Computed values

Compound, Case, Theory, Remark, Thermochemical threshold energy at 0 K [eV]
the gas-phase ion-pair formation e⁻ + PCl2(SMe) → PCl2⁺ + SMe⁻ + e⁻, -, ωB97M-V//ωB97X-D3(BJ), not checked against measurements, 9.38
the gas-phase dissociative electron attachment e⁻ + EtCHO → CH3CH2CO + H⁻, parent molecule: propanal, ωB97M-V//ωB97X-D3(BJ), not checked against measurements, 3.01
gas-phase dissociative electron attachment e⁻ + V(OiPr)2 → V(OiPr) + OiPr⁻, -, r2SCAN-D4//ωB97X-D3(BJ), not checked against measurements, 3.03
"dissociative (e,2e) reaction of gas-phase SiHCl2I leading to neutral SiHCl2 and the I⁺ ion", -, ωB97M-V//ωB97X-D3(BJ), not checked against measurements, 13.44
gas-phase dissociative ionization e⁻ + W(iPr)Cl5 → W(iPr)Cl4 + Cl⁺ + 2 e⁻, -, r2SCAN-D4//ωB97X-D3(BJ), not checked against measurements, 15.19
gas-phase EI fragmentation pathway SiF(SH) + e⁻ → [SiF]⁺ + SH + 2e⁻, -, PBE0-D3(BJ)//ωB97X-D3(BJ), not checked against measurements, 11.25
gas-phase dissociative ionization e⁻ + BMe(OMe)2 → B(OMe)2⁺ + CH3 + 2 e⁻, -, PBE0-D3(BJ)//ωB97X-D3(BJ), not checked against measurements, 10.48
electron-induced dipolar dissociation (DD) of an isolated Ru(C6H6) molecule into [C6H6]⁺ and Ru⁻, -, PBE0-D3(BJ)//ωB97X-D3(BJ), not checked against measurements; an atom's spin-orbit lowering may be too small, 10.05
"dissociative (e,2e) reaction of gas-phase WFCl3 leading to neutral WCl3 and the F⁺ ion", -, r2SCAN-D4//ωB97X-D3(BJ), not checked against measurements, 22.77
gas-phase dissociative electron attachment e⁻ + Rh(EtCp)(C2H4)2 → Rh(EtCp)(C2H4)⁻ + C2H4, -, ωB97M-V//ωB97X-D3(BJ), not checked against measurements, 0.56
dissociative ionization of gas-phase C2F5I by electron impact to give CF3CFI⁺ + F + 2e⁻, parent molecule: pentafluoroiodoethane, CCSD(T)//ωB97X-D3(BJ), -, 13.41
electron-induced dipolar dissociation of gaseous RuOI2 into I⁻ and RuOI⁺, -, r2SCAN-D4//ωB97X-D3(BJ), not checked against measurements; a ground state's spin is unsure, 8.44
gas-phase ion-pair formation e⁻ + SiMe3(dmae) → SiMe3⁻ + dmae⁺ (rearranged) + e⁻, dmae: 2-dimethylaminoethoxo, r2SCAN-D4//ωB97X-D3(BJ), not checked against measurements, 9.04
gas-phase EI fragmentation pathway Mg(SiH3)2 + e⁻ → [Mg(SiH3)]⁺ + SiH3 + 2e⁻, -, r2SCAN-D4//ωB97X-D3(BJ), not checked against measurements, 8.92
the gas-phase dissociative electron attachment e⁻ + LaMe → La + CH3⁻, -, PBE0-D3(BJ)//ωB97X-D3(BJ), not checked against measurements; an atom's spin-orbit lowering may be too small, 2.70
gas-phase dissociative electron attachment e⁻ + SiMe3(nPr) → SiMe3⁻ + nPr, -, r2SCAN-D4//ωB97X-D3(BJ), not checked against measurements, 2.76
dissociation of an isolated PO2Br molecule into POBr and O⁻ upon capture of a free electron, -, PBE0-D3(BJ)//ωB97X-D3(BJ), not checked against measurements, 3.48
gas-phase dissociative electron attachment e⁻ + GaH2(NHtBu) → GaH(NHtBu) + H⁻, -, ωB97M-V//ωB97X-D3(BJ), not checked against measurements, 2.70
"dissociative (e,2e) reaction of gas-phase HfCl(OH)3 leading to neutral Hf(OH)3 and the Cl⁺ ion", -, B2GP-PLYP-D3(BJ)//ωB97X-D3(BJ), not checked against measurements, 18.27
gas-phase dissociative electron attachment e⁻ + MoO2Cl(OiPr) → MoOCl(OiPr) + O⁻, -, ωB97M-V//ωB97X-D3(BJ), not checked against measurements, 4.59
the gas-phase dissociative electron attachment e⁻ + Ru(O2CH) → Ru + O2CH⁻, -, ωB97M-V//ωB97X-D3(BJ), not checked against measurements; an atom's spin-orbit lowering may be too small, 0.52
"dissociative (e,2e) reaction of gas-phase RuF3Cl leading to neutral RuF3 and the Cl⁺ ion", -, CCSD(T)//ωB97X-D3(BJ), not checked against measurements; some of this molecule's thresholds have a large triples correction; a ground state's spin is unsure, 15.31
gas-phase ion-pair formation e⁻ + TiEtCl3 → TiCl3⁻ + C2H5⁺ + e⁻, -, B2GP-PLYP-D3(BJ)//ωB97X-D3(BJ), not checked against measurements, 8.33
gas-phase EI fragmentation pathway SiCl2(OH2) + e⁻ → [SiCl2]⁺ + H2O + 2e⁻, -, B2GP-PLYP-D3(BJ)//ωB97X-D3(BJ), not checked against measurements, 9.92
"dissociative (e,2e) reaction of gas-phase NbCl4 leading to neutral NbCl3 and the Cl⁺ ion", -, ωB97M-V//ωB97X-D3(BJ), not checked against measurements, 17.04
dissociation of an isolated TeHCl molecule into TeH and Cl⁻ upon capture of a free electron, -, r2SCAN-D4//ωB97X-D3(BJ), not checked against measurements, -1.08
the gas-phase dissociative electron attachment e⁻ + MoF5(NHMe) → MoF5⁻ + NHMe, -, r2SCAN-D4//ωB97X-D3(BJ), not checked against measurements, -0.49
the gas-phase ion-pair formation e⁻ + BCl3(OH2) → BCl2(OH2)⁺ + Cl⁻ + e⁻, -, CCSD(T)//ωB97X-D3(BJ), not checked against measurements, 7.11
gas-phase dissociative electron attachment e⁻ + Si(tBu)F2 → Si(tBu)F⁻ + F, -, PBE0-D3(BJ)//ωB97X-D3(BJ), not checked against measurements, 4.56
gas-phase dissociative electron attachment e⁻ + SiMe(OEt)3 → SiMe(OEt)2⁻ + OEt, -, B2GP-PLYP-D3(BJ)//ωB97X-D3(BJ), not checked against measurements; a structure keeps a stray imaginary mode, 4.16
gas-phase dissociative ionization e⁻ + CH2Ph → C7H6 (SMILES [CH]c1ccccc1) + H⁺ + 2 e⁻, parent molecule: benzyl radical, r2SCAN-D4//ωB97X-D3(BJ), not checked against measurements; a ground state's spin is unsure, 18.16
the gas-phase dissociative electron attachment e⁻ + Co(SiCl3)(CO) → Co(CO) + SiCl3⁻, -, r2SCAN-D4//ωB97X-D3(BJ), not checked against measurements, 0.06